Q: What does HSE06 on r²SCAN+rVV10 geometries give for the AbA/CaC/AcA polytype of 3-layer MoS2 (sites lettered from the bottom, anions in capitals) (remark: not checked against measurements)?
A: The energy of the valence band top at the Gamma point measured from the vacuum level above is -5.825 eV, the layer 1 character of the valence-band maximum (bottom layer = 1) is 26 %, the layer 2 character of the valence-band maximum (bottom layer = 1) is 57 %, the layer 3 character of the valence-band maximum (bottom layer = 1) is 17 %, the conduction band minimum at K relative to the top vacuum level is -4.220 eV and the fraction of the CBM state localized on layer 1 from the bottom is 0.00 %.